Calculated properties

formula	space group	system	functional	remark	result
AlH(CH₃)₂* dissociation to Al(CH₃)₂* and H* on the Al/Sc-terminated Al₃Sc(111) surface at a preadsorbed Al coverage of 16.4 nm⁻²	-	lateral cell area: 1.16 nm²	rev-vdW-DF2	this method missed its lab check on clean surfaces' barriers; the barrier may be too high, as the path starts above the reactants' lowest state; counts from the reactant's rearranged layer; the clean surface was searched harder than the layer	transition-state destabilization relative to the clean surface, both energies referenced to the gas (positive = less stable) 0.54 eV
Si(111) with each surface Si atom capped by one hydrogen atom	-	reaction Si-H* + GaMe3 → Si-GaMe2* + CH4 (ligand exchange on a hydrogen-ended surface), lateral cell size 1.15 nm²	transition-state theory on HSE06-D3(BJ)//r²SCAN+rVV10 with a ωB97M-V cluster correction	not checked against measurements	log10 of the reaction rate per free site (s⁻¹) from the gas phase at 1 Torr and 100 °C -14.2; log10 of the reaction rate per free site (s⁻¹) from the gas phase at 1 Torr and 200 °C -11.2; log10 of the reaction rate per free site (s⁻¹) from the gas phase at 1 Torr and 300 °C -9.2; log10 of the reaction rate per free site (s⁻¹) from the gas phase at 1 Torr and 400 °C -7.7; base-10 logarithm of the forward reaction rate constant (s⁻¹) from the adsorbed complex at 100 °C -8.0; base-10 logarithm of the forward reaction rate constant (s⁻¹) from the adsorbed complex at 200 °C -3.9
Ga-doped wurtzite Al₀.₆₇Sc₀.₃₃N with Ga on 8.33% of cation sites	-	(0001)-oriented film at +1% biaxial strain, single Al₂₈Sc₁₆Ga₄N₄₈ special quasirandom structure, monodomain	DFT (LDA)	the same calculation in r2SCAN+rVV10 missed its lab check	clamped-film piezoelectric coefficient d33,f along the film normal 19.23 pm/V
gas-phase reaction e + Pt(OAc)₂ → Pt(OAc) + OAc⁺ + 2e with rearrangement of the cation	-	-	B2GP-PLYP-D3(BJ)//ωB97X-D3(BJ)	not checked against measurements	thermodynamic energy threshold E_thr at 0 K 12.42 eV
the aqueous cleavage of the Si-Si bond of Si(OH)F2-SiH3 (a cluster model of silicon) by HF	-	3 further explicit waters, etchant at 1 mol/L, associative path	r²SCAN-D4/SMD//B3LYP-D4	this method missed its lab check; the change with temperature is unreliable	log10 of the Eyring rate constant per bond (s⁻¹) at 80 °C and 1 M etchant -1.5
MFM capacitor at 0 V (ferroelectric: tetragonal P4mm BaTiO₃ (001), both electrodes: Pt (001))	-	17 cation planes thick, ending in TiO2, fcc Pt strained to fit the film, abrupt single-domain model	r²SCAN+rVV10	this method missed its lab check; carriers spilled into the film in r2SCAN+rVV10, so barriers and fields reflect a pinned band edge, not the interface; includes any change in the interface's bonding	change in electron barrier height on polarisation reversal (pointing away from the electrode minus towards it) 0.61 eV; thick-film-scaled ΔΦB for electrons (P away from electrode − P toward electrode) 0.83 eV; screening length λ_eff 0.107 angstrom
Mo(CO)₅* → Mo(CO)₄* + CO* on Si-terminated Mo₃Si(110)	-	-	RPBE//rev-vdW-DF2	this method puts whole depositions too far uphill; a bond is so stretched that an adsorbate may be little more than its pieces	ΔrE for separately adsorbed species -1.26 eV
Co on the Ni site at the (110) twin boundary in MnP-type NiSi	-	one solute per 0.68 nm² of boundary area	DFT-PBEsol	not checked against measurements; the fracture surfaces are metastable	change in ideal work of separation per segregant atom, Rice-Wang thermodynamic model, segregant remaining at its as-fractured site (negative if embrittling) 0.49 eV
amorphous Si3N4 with 4.3 NH2 and 4.3 NH per nm²	-	isopropoxodimethylaluminium adsorbed, 1.16 nm² cell	transition-state theory on ωB97M-V//r²SCAN+rVV10	not checked against measurements; one patch of a glass that a learned potential made; the slab has a lower form	kB T² d ln k_des/dT for molecular desorption at 250 °C 1.89 eV; log10 of the rate coefficient for molecular desorption in s⁻¹ at 150 °C -2.2; log10 of the rate coefficient for molecular desorption in s⁻¹ at 250 °C 2.2; log10 of the rate coefficient for molecular desorption in s⁻¹ at 350 °C 5.1; log10 of the rate coefficient for molecular desorption in s⁻¹ at 450 °C 7.2
BuNH2 adsorbed on amorphous Al2O3 with 7.2 OH per nm²	-	molecularly adsorbed at 0.90 per nm²	r²SCAN+rVV10	one small patch, and a learned potential made the glass; the surface is metastable, as it has a lower form	shortest interfacial N-Al bond, adsorbate N to substrate Al 2.06 angstrom; largest-magnitude change in C-N bond length on adsorption (signed) 0.026 angstrom; largest change in C-C bond length on adsorption -0.010 angstrom
gas-phase dissociative ionization e⁻ + ZnMe(NHMe) → ZnMe⁺ + NHMe + 2 e⁻	-	-	B2GP-PLYP-D3(BJ)//ωB97X-D3(BJ)	not checked against measurements	thermodynamic energy threshold E_thr at 0 K 10.48 eV
the gas-phase reaction BCl2(NEt2) → BHCl2 + EtN=CHMe	-	-	transition-state theory on PBE0-D3(BJ)	not checked against measurements	log10 of the high-pressure-limit rate constant in s⁻¹ at 200 °C -13.4; log10 of the high-pressure-limit rate constant in s⁻¹ at 300 °C -8.7; log10 of the high-pressure-limit rate constant in s⁻¹ at 400 °C -5.3
a-HfO₂ with an areal fluorine density of 6.7×10¹⁴ cm⁻²	-	reaction Hf* + 4 F* + Zn(C2H5)2(g) → Hf vacancy + HfF3(C2H5)(g) + ZnF(C2H5)(g) at a top Hf atom (originally bonded to 5 F and 1 O), A = 1.19 nm² per surface cell	rev-vdW-DF2//r²SCAN+rVV10	r2SCAN+rVV10 missed its lab check on which materials etch; one patch of a glass that a learned potential made; the surface is metastable, as it has a lower form	total reaction energy per atom removed 4.41 eV
one Li atom on a perfect, vacancy-free 1T-HfSe₂ ML sheet (freestanding)	-	-	HSE06+rVV10 on r²SCAN+rVV10 geometries	not checked against measurements; may not be converged	permeation barrier across the sheet, referenced to the landing site 3.36 eV
interstitial O in amorphous In-Ga oxide (In:Ga = 1:1)	-	at a site where it rests at charge 0 as a peroxide ion, with O bonded to In at 2.19 Å, In at 2.24 Å, Ga at 2.33 Å, and O bonded to Ga at 1.87 Å, In at 2.36 Å	DD-PBE0	a learned potential made the glass; not checked against measurements, and a related check on crystals missed; one site in one model	(0/2-) charge transition level below the CBM 1.21 eV; (0/2-) charge transition level above the VBM 2.24 eV
pre-reactive complex in the gas-phase reaction of TiBr₄ with CH₃CH(CH₃)OH forming Ti(CH₃CH(CH₃)O)Br₃ and HBr	-	singlet spin state	ωB97X-D3(BJ)	-	r(H–Br) for the bond made in the reaction 2.61 angstrom; Mayer bond order of the H–Br bond formed in the reaction 0.03
amorphous SiO₂ with 4.1 OH/nm²	-	bis(ethylcyclopentadienyl)ruthenium adsorbed on a full inhibitor layer of 1,3-dimethylimidazol-2-ylidene (bound by IMe + H* → C5H9N2*; 0.7 per nm²), slab cell with a surface area of 1.45 nm²	HSE06-D3(BJ)//r²SCAN+rVV10	not checked against measurements; one patch of a glass that a learned potential made; the slab has a lower form	molecular adsorption energy, E(surface + molecule) − E(surface) − E(molecule) -1.03 eV
the reaction TiBr4* + AlCl3* → AlBrCl3* + TiBr3* on Al-terminated Al3Ti(110)	-	-	RPBE//rev-vdW-DF2	this method puts whole depositions too far uphill; the program warned about an electronic state	ΔrE for separately adsorbed species 0.62 eV
amorphous TiO₂ with 4.1 OH/nm²	-	reaction O-H* + MoO2Cl2 → O-MoO2Cl* + HCl at a full inhibitor layer of ethanol (bound by EtOH + OH* → C2H5O* + H2O; 4.1 per nm²), less one molecule per cell,, slab cell with a surface area of 1.46 nm²	r²SCAN+rVV10	not checked against measurements; one patch of a glass that a learned potential made	ΔEr for non-interacting reactants going to non-interacting products 0.24 eV
Σ51 (117)[1-10] symmetric tilt grain boundary in rock-salt HfN	-	-	PBEsol+SOC + Landauer transport	the same calculation in r2SCAN missed its lab check on pure metals' clean boundaries	RA 2.60 fΩ m²; average reflection probability R 73.3 %; Landauer conductance per unit area 0.2814 ×10¹⁵ S/m²
AlH₂I* → AlH₂* + I* on Cu(111)	-	-	harmonic transition-state theory on rev-vdW-DF2	this method missed its lab check on barriers	log10 of the forward rate coefficient in s⁻¹ at 200 °C 12.1; log10 of the forward rate coefficient in s⁻¹ at 300 °C 12.2; log10 of the forward rate coefficient in s⁻¹ at 400 °C 12.2; log10 of the site-normalized backward rate constant in s⁻¹ at unit coverages, 300 °C 12.3; log10 of the reaction probability per incident gas molecule at 300 °C 0.0
LaRh₃Si₂	P6/mmm	crystal structure from r2SCAN	HSE06 + Boltzmann transport with a constant relaxation time	the same calculation in r2SCAN missed its lab check on Hall coefficients for a constant mean free path; so anisotropic that a polycrystal's value can lie far from the mean	295 K ordinary Hall coeff. (low field, B along a, − for electrons, + for holes) -0.761 ×10⁻¹⁰ m³/C; 295 K low-field ordinary Hall coefficient (B along c, electrons negative, holes positive) -7.98 ×10⁻¹⁰ m³/C; 295 K ordinary Hall coeff. (low field, avg. over directions, − for electrons, + for holes) -3.17 ×10⁻¹⁰ m³/C
gaseous PtF3⁺	-	triplet, cation of: platinum trifluoride	ωB97X-D3(BJ)	a ground state's spin is unsure	Hirshfeld charge q(Pt) 1.14 e; minimum Hirshfeld charge on a single F atom -0.05 e; highest Hirshfeld charge on any F atom -0.04 e; Hirshfeld spin on Pt 1.19; lowest Hirshfeld spin population on a single F atom 0.13; most positive spin population of an individual fluorine atom from Hirshfeld analysis 0.34
dissociative ionization of gaseous NbOF₂ into NbF₂ + O⁺ + 2 e⁻ by electron impact	-	-	CCSD(T)//ωB97X-D3(BJ)	not checked against measurements; a large triples correction	thermodynamic energy threshold E_thr at 0 K 20.83 eV